Computed values

orthorhombic TiSi<sub>3</sub>C<sub>4</sub> in Amm2, neutral Va<sub>Si</sub> (site 1 of 2), 64 atoms per supercell / RS-DDH / calculated width of the largest electronic gap close to E<sub>F</sub>: 0.733 eV / calculated HOMO-LUMO energy gap ΔE<sub>HL</sub>: 0.708 eV / net spin magnetisation per cell: 0.000 μB / largest local magnetic moment (spin contribution): 0.235 μB
CdSnS2 in P4/mmm / rVV10 / density of states N(E) averaged over approximately E<sub>F</sub> ± 0.4 eV: 0.169 states/eV per atom
PdSn in P63/mmc / r²SCAN / heat of formation: -0.49 eV per atom
Ta3MoSi2 in Fmm2, (110) surface, 8.7 Å film / rev-vdW-DF2 (remark: doubtful: it includes the strain energy of another functional's geometry) / surface energy σ: 2.67 J/m²
hexagonal LaPdSi(11-20) in P6<sub>3</sub>/mmc, d<sub>slab</sub> = 8.4 Å / HSE / calculated bandgap: 0.00 eV
CsLiHgF6 in P312, (11-20) surface, 5.5 Å film / r²SCAN (remark: doubtful: the cells may differ in a second way, such as a distortion that only some of them made, so their differences needn't come from the stated change) / ionization potential: 7.86 eV
orthorhombic Zr<sub>2</sub>ZnSi(010) in Amm2, d<sub>slab</sub> = 5.7 Å / rev-vdW-DF2 / density of states N(E) averaged over approximately E<sub>F</sub> ± 0.2 eV: 1.082 states/eV per atom
tetragonal Pt<sub>10</sub>PbGeP<sub>2</sub> in I4/mmm / r²SCAN / density of states N(E) averaged over approximately E<sub>F</sub> ± 0.4 eV: 0.386 states/eV per atom
hexagonal ZrIrSn in P-62c, Al<sub>Sn</sub>, 1/12 substitution / r²SCAN / substitution energy E<sub>sub</sub>: -0.54 eV
rhombohedral CrMoF<sub>6</sub> in R-3, neutral Mo<sub>Cr</sub>, 32 atoms per supercell / GAM / calculated HOMO-LUMO energy gap ΔE<sub>HL</sub>: 0.690 eV
monoclinic Sr<sub>3</sub>CaS<sub>2</sub>Cl<sub>4</sub> in Pm / HSE06+D3(BJ) / heat of formation: -2.65 eV per atom
monoclinic TaNi<sub>5</sub>(100) in C2/m, d<sub>slab</sub> = 15.2 Å / HSE / vacuum work function: 4.51 eV
orthorhombic MoVS<sub>3</sub>Se in Pmm2, neutral Va<sub>V</sub> (next to 2 S and 4 Se), 24 atoms per supercell / r2SCAN+D3(BJ) / density of states N(E) averaged over approximately E<sub>F</sub> ± 0.4 eV: 0.528 states/eV per atom
Cd3ZnS3Te in P3m1 / GGA-PBEsol / volume: 25.4 Å^3/atom
L12 Fe<sub>3</sub>Ga / AM05 / density of states N(E) averaged over approximately E<sub>F</sub> ± 0.4 eV: 0.684 states/eV per atom / spin polarisation near the Fermi level: -34.60 % / largest local magnetic moment (spin contribution): 2.354 μB [experimental value: Fe3Ga (Fm-3m): ordered moment = 2.18 μB (for Fe, 298 K, site D)]
InGa2Al2N5 in I4mm, (110) surface, 4.3 Å film / HSE / nearest-neighbor distance averaged over all atoms: 1.998 Å / slab thickness between the outermost nuclei: 2.405 Å / shortest nearest-neighbor distance: 1.948 Å